DFT results

## chalcocyanite (copper(II) sulfate)
r2SCAN results
Cu root mean square displacement (1D RMSD) at 298 K: 0.095 Å
S root mean square displacement (1D RMSD) at 298 K: 0.076 Å
O root mean square displacement (1D RMSD) at 298 K: 0.102 Å

## hexagonal magnesium diboride
r2SCAN results
Mg root mean square displacement (1D RMSD) at 298 K: 0.070 Å
B root mean square displacement (1D RMSD) at 298 K: 0.064 Å

## CaAg2Ge2 in I4/mmm, No. 139
r2SCAN results
Ca root mean square displacement (1D RMSD) at 298 K: 0.109 Å
Ag root mean square displacement (1D RMSD) at 298 K: 0.112 Å
Ge root mean square displacement (1D RMSD) at 298 K: 0.099 Å

## Gd2WO6 in P2_12_12_1, No. 19
r2SCAN results
Gd root mean square displacement (1D RMSD) at 298 K: 0.070 Å
W root mean square displacement (1D RMSD) at 298 K: 0.062 Å
O root mean square displacement (1D RMSD) at 298 K: 0.086 Å

## CaMg2Al2N4 in Cm, No. 8
r2SCAN results
Ca root mean square displacement (1D RMSD) at 298 K: 0.083 Å
Mg root mean square displacement (1D RMSD) at 298 K: 0.071 Å
Al root mean square displacement (1D RMSD) at 298 K: 0.060 Å
N root mean square displacement (1D RMSD) at 298 K: 0.071 Å

## SrLaNiO4 in Cmcm
r2SCAN+U results
Sr root mean square displacement (1D RMSD) at 298 K: 0.071 Å
La root mean square displacement (1D RMSD) at 298 K: 0.070 Å
Ni root mean square displacement (1D RMSD) at 298 K: 0.056 Å
O root mean square displacement (1D RMSD) at 298 K: 0.091 Å

## SrCaF2 in R-3m
r2SCAN results
Sr root mean square displacement (1D RMSD) at 298 K: 0.103 Å
Ca root mean square displacement (1D RMSD) at 298 K: 0.112 Å
F root mean square displacement (1D RMSD) at 298 K: 0.114 Å

## PtSnSe in Pca2_1, No. 29
r2SCAN results
Pt root mean square displacement (1D RMSD) at 298 K: 0.065 Å
Sn root mean square displacement (1D RMSD) at 298 K: 0.071 Å
Se root mean square displacement (1D RMSD) at 298 K: 0.070 Å

## CuInSeS in I212121
r2SCAN results
Cu root mean square displacement (1D RMSD) at 298 K: 0.134 Å
In root mean square displacement (1D RMSD) at 298 K: 0.107 Å
Se root mean square displacement (1D RMSD) at 298 K: 0.102 Å
S root mean square displacement (1D RMSD) at 298 K: 0.102 Å

## indium titanate in Pnma, No. 62
r2SCAN results
In root mean square displacement (1D RMSD) at 298 K: 0.069 Å
Ti root mean square displacement (1D RMSD) at 298 K: 0.063 Å
O root mean square displacement (1D RMSD) at 298 K: 0.080 Å

## CuFeCr4Se8 in F-43m, No. 216
r2SCAN results
Cu root mean square displacement (1D RMSD) at 298 K: 0.102 Å
Fe root mean square displacement (1D RMSD) at 298 K: 0.086 Å
Cr root mean square displacement (1D RMSD) at 298 K: 0.082 Å
Se root mean square displacement (1D RMSD) at 298 K: 0.084 Å

## Cs4Mn2PdF12 in I4_1/amd, No. 141
r2SCAN+U results
Cs root mean square displacement (1D RMSD) at 298 K: 0.140 Å
Mn root mean square displacement (1D RMSD) at 298 K: 0.117 Å
Pd root mean square displacement (1D RMSD) at 298 K: 0.101 Å
F root mean square displacement (1D RMSD) at 298 K: 0.149 Å